DFT results

ωB97M-V//r2SCAN+rVV10 gives the reaction Si-H* + HfCp(NMe2)3 → Si-NMe2* + HfH(C5H5)(NMe2)2 (HfCp(NMe2)3 = (cyclopentadienyl)tris(dimethylamido)hafnium) on H-passivated Si(100)-2×1 with each dimer atom bonded to one H (1.18 nm² cell) (remark: not checked against measurements) a reaction energy (from the separated reactants to the adsorbed products) of -0.51 eV, a reaction energy (from the separated reactants to the separated products) of 0.24 eV and a desorption energy of the gaseous product of 0.75 eV. ωB97M-V//ωB97X-D3(BJ) predicts that the gas-phase dissociation InH2(SiMe3)⁺ (in loosely held pieces) → InH(SiMe3) + H⁺ (remark: not checked against measurements) has a dissociation energy at 0 K of 9.76 eV. ωB97M-V//r2SCAN+rVV10 predicts that atomic N adsorbed on Si0.5Ge0.5(100)-(2×1), with one Cl on each dimer atom (coverage 0.82 per nm²) (remark: not checked against measurements; one random arrangement of the alloy; a bond of the surface opens) has an adsorption energy (negative if bound) of -4.56 eV and an adsorption energy (against half a free N2 molecule) of 0.45 eV. DFT (PBEsol) predicts that interstitial H (H$_{i}$) diffusion in Mo (path: the lowest for long-range travel) (remark: this method missed its lab check) has a lowest principal value of the saddle's elastic dipole less the ground state's orientation average (positive if it expands the crystal) of -2.4 eV, a middle principal value of the saddle's elastic dipole less the ground state's orientation average (positive if it expands the crystal) of -0.2 eV and a highest principal value of the saddle's elastic dipole less the ground state's orientation average (positive if it expands the crystal) of 2.9 eV. binary-encounter-Bethe (BEB) theory on Hartree-Fock orbitals with an ωB97M-V threshold gives gaseous MoBr3 (name: molybdenum tribromide) (remark: not checked against measurements; Hartree-Fock's electronic state may differ from DFT's) an electron-impact ionization rate coefficient (Maxwellian electrons, kT = 2 eV) of 4.8e-16 m³/s, an electron-impact ionization rate coefficient (Maxwellian electrons, kT = 3 eV) of 3.9e-15 m³/s, an electron-impact ionization rate coefficient (Maxwellian electrons, kT = 5 eV) of 2.5e-14 m³/s and an electron-impact ionization rate coefficient (Maxwellian electrons, kT = 10 eV) of 1.2e-13 m³/s. HSE06 on r2SCAN+rVV10 geometries predicts that magnesium-doped HfO$_{2}$, antipolar orthorhombic phase (Pbca), 3.12% of cation sites doped, 1.56% of oxygen sites vacant as compensation (clamped to the polar phase's (001) plane at +1% biaxial strain, in its own lowest orientation, one quasi-random Hf31MgO63 cell) (remark: not checked against measurements) has a highest filled level relative to the polar Pca21 film's (aligned at the anions) of -0.08 eV and a lowest empty level relative to the polar Pca21 film's (aligned at the anions) of 0.08 eV. RPBE//r2SCAN+rVV10 predicts that a neutral C atom on N's site in clean InN(10-10) (1.61 nm² cell) (remark: r2SCAN+rVV10 missed its lab check) has a segregation energy from the sixth atomic layer to the top atomic layer (negative if favourable) of -0.42 eV, a segregation energy from the sixth atomic layer to the second atomic layer (negative if favourable) of -0.39 eV, a segregation energy from the sixth atomic layer to the third atomic layer (negative if favourable) of -0.11 eV and a segregation energy from the sixth atomic layer to the fourth atomic layer (negative if favourable) of -0.11 eV. r2SCAN+rVV10 gives α-cristobalite SiO$_{2}$(101) bearing 4.9 single silanols per nm², after substitution of 0.6 OH per nm² by F (1.63 nm² cell) a highest occupied level of the slab (relative to vacuum) of -8.27 eV and a lowest unoccupied level of the slab (relative to vacuum) of -1.61 eV. PW6B95-D3(BJ)//ωB97X-D3(BJ) predicts that the post-abstraction complex for RuCl2(CO)3 + H → RuCl(CO)3 + HCl (gas phase) (doublet) (remark: not checked against measurements) has an enthalpy at 298 K relative to the separated reactants of -178.2 kJ/mol. HSE06 on r2SCAN geometries gives an O atom (neighbours Ga at 1.82 Å (which has 4 O), Ga at 1.93 Å (3 O), In at 2.18 Å (5 O); 3.2 Å from the defect) at an O vacancy (charge +1; the missing O was bonded to 1 In and 3 Ga; nearest metals Ga at 1.8 Å, Ga at 2.1 Å, Ga at 2.5 Å, In at 2.5 Å and Ga at 3.2 Å) in non-crystalline In–Ga–Zn oxide with [In]:[Ga]:[Zn] = 1:4:1 (remark: a learned potential made the glass; this form is never the stable one in HSE06) a net s spin on the atom (in its PAW sphere) of 0.007 electrons and a net p spin on the atom (in its PAW sphere) of 0.061 electrons. r2SCAN-D4//ωB97X-D3(BJ) gives the bimolecular gas-phase insertion step SiF$_{2}$ + InCl$_{3}$ → In(SiClF$_{2}$)Cl$_{2}$ a reaction enthalpy at 298 K of -177.1 kJ/mol. transition-state theory on r2SCAN+rVV10 gives MoO2Cl2 adsorbed on a full inhibitor layer of benzenethiol (bound by PhSH → C6H5S* + ½ H2; 2.8 per nm²) on clean TiN(100) surface (1.78 nm² cell, gas at 10 Pa) (remark: not checked against measurements; with estimated vibrations) a log10 of the equilibrium fractional coverage by the intact molecule, ignoring reactions (400 °C) of -3.8. r2SCAN meta-GGA gives t-phase (P42/nmc) ZrO$_{2}$ with Sc dopants on 6.25% of cation sites and both compensating (1.56%) and uncompensated (1.56%) vacancies on the O sublattice (stress-free, one quasi-random Zr30Sc2O62 cell) (remark: the same calculation in r2SCAN+rVV10 missed its lab check) a mean static permittivity (at fixed strain) of 48.6, a lowest principal static permittivity (at fixed strain) of 19.9, a middle principal static permittivity (at fixed strain) of 59.6 and a highest principal static permittivity (at fixed strain) of 66.2. detailed balance with unit sticking on optB88-vdW//rev-vdW-DF2 gives MoO2Cl adsorbed on Si-terminated Mo5Si3(110) (remark: the same calculation in rev-vdW-DF2 missed its lab check on binding energies) a log10 of the desorption rate constant in s⁻¹ (200 °C) of -22.6, a log10 of the desorption rate constant in s⁻¹ (300 °C) of -15.3 and a log10 of the desorption rate constant in s⁻¹ (400 °C) of -10.2. PBEsol on rescaled r2SCAN geometries gives an isolated [110] wire in vacuum, 0.63 nm in diameter, of Nb (Im-3m) (8 atoms per repeat, 300 K, current along the wire) (remark: not checked against measurements; very sensitive to the Fermi level) a ballistic conductance (Fermi level shifted by -0.2 eV) of 6.43 G₀, a ballistic conductance (Fermi level shifted by -0.1 eV) of 5.10 G₀, a ballistic conductance (Fermi level shifted by +0.1 eV) of 4.62 G₀ and a ballistic conductance (Fermi level shifted by +0.2 eV) of 5.74 G₀. r2SCAN on r2SCAN+rVV10 geometries predicts that a Cl atom (bonded to Zr of the surface; accepting 2 H bonds from O) of reacted SiMe3Cl (split into C3H9Si (on O) and Cl (on Zr)) on monoclinic ZrO$_{2}$(-111) hydroxylated to 4.5 bridged OH groups/nm² (coverage 0.75 per nm²) (remark: other products may be lower) has a Bader charge of Cl (ground state) of -0.75 e, a Bader charge of Cl (with the core hole, counting its charge) of 0.02 e and an adsorbate's gain of Bader electrons with the core hole (which overstates the charge transfer) of 0.19. r2SCAN meta-GGA predicts that hydrogen–vacancy complex (one H in V_O) in low-density amorphous InGaZnO$_{4}$ with ρ = 5.53 g/cm³ (charge -1, with H bonded to Zn at 1.63 Å, In at 1.89 Å, and 2.70 Å from the nearest O) (remark: a learned potential made the glass; this method's wavenumbers just missed their lab check) has a highest harmonic wavenumber of H of 1726 cm-1 and a Bader charge of H of -0.45 e. r2SCAN-D4/SMD//B3LYP-D4 gives the wet-etch step in which HF in water breaks the Si-C bond of the SiC or SiCO model cluster Si(CH$_{2}$SiH$_{3}$)$_{2}$F-CH$_{2}$SiH$_{3}$ (3 further explicit waters, etchant at 1 mol/L, associative path) (remark: this method missed its lab check) a Gibbs energy of the reactant complex relative to the separated reactants (25 °C) of 26.5 kJ/mol, a Gibbs energy of the intermediate relative to the separated reactants (adduct, 25 °C) of 59.9 kJ/mol, a Gibbs energy of the second transition state relative to the separated reactants (Si-C breaks and 2 H transfers, 25 °C) of 150.9 kJ/mol and a Gibbs energy of the product complex relative to the separated reactants (25 °C) of -71.9 kJ/mol. DFT (PBEsol) gives the solute element Mn at the (111)-oriented free surface of Cu (Fm-3m) (unreconstructed, with the B step (close-packed, with a triangular microfacet), on the vicinal (332) surface with terraces 11.7 Å wide, one Mn per 7.6 Å of step, with Mn as an adatom on the terrace, in an fcc hollow) (remark: not checked against measurements; on a coarse k-mesh) an energy above its best site as an adatom on the terrace of 0.03 eV. PBE0-D3(BJ)//ωB97X-D3(BJ) predicts that the gas-phase dissociative electron attachment e⁻ + ZrMeF2 → ZrF2 + CH3⁻ (remark: not checked against measurements; a ground state's spin is unsure) has a thermochemical threshold energy at 0 K of 3.22 eV. rev-vdW-DF2 predicts that Mo substituting for one Si atom at a depth of 1.9 Å in Si-terminated NbSi$_{2}$(10-12) has a height of Mo above the clean surface's top atoms of -1.84 Å, a displacement of Mo from the lattice site of 0.21 Å, a distance from Mo to the nearest Nb of 2.52 Å, a distance from Mo to the nearest Si of 2.58 Å, a Bader charge of Mo of 0.00 e and a largest displacement of a host atom of 0.74 Å. HSE06 + Boltzmann transport with a constant relaxation time gives YIr3 (R-3m) (r2SCAN structure) (remark: the same calculation in r2SCAN missed its lab check on Hall coefficients for a constant mean free path) an ordinary weak-field Hall coefficient at 295 K (negative if electron-like) (field along a) of 3.80 ×10⁻¹⁰ m³/C, an ordinary weak-field Hall coefficient at 295 K (negative if electron-like) (field along c) of 2.04 ×10⁻¹⁰ m³/C and an ordinary weak-field Hall coefficient at 295 K (negative if electron-like) (averaged over directions) of 3.21 ×10⁻¹⁰ m³/C. r2SCAN meta-GGA predicts that an O atom (bonded to 1 In, 1 Ga and 2 Zn; 3.46 Å from the defect) at interstitial H (charge +1; as a hydroxyl; nearest metals Zn at 2.5 Å, Ga at 2.5 Å, In at 2.6 Å, Ga at 2.7 Å and In at 2.8 Å) in non-crystalline In–Ga–Zn oxide with [In]:[Ga]:[Zn] = 2:1:1 (remark: such values missed their lab check; a learned potential made the glass) has a quadrupole coupling C_Q of ¹⁷O of 3.08 MHz and a field-gradient asymmetry η of 0.74. r2SCAN meta-GGA gives an O atom (bonded to 2 Ga and 1 Zn; 3.43 Å from the defect) at an O vacancy holding two H (charge +2; as one H on metal and a hydroxyl; the missing O was bonded to 2 Ga and 2 Zn; nearest metals Ga at 1.8 Å, Zn at 2.6 Å, Zn at 2.9 Å, Ga at 3.0 Å and Zn at 3.1 Å) in amorphous Ga-Zn oxide (Ga:Zn = 1:1) (remark: not checked against measurements; a learned potential made the glass; without the cell's charged background, about 0.2 eV higher per unit of positive charge; with the core hole its sign may differ) an initial-state O 1s binding-energy shift (relative to its element's mean in the defect-free film) of 0.77 eV and an initial-state O 1s binding-energy shift (relative to the same atom without the defect) of 0.37 eV.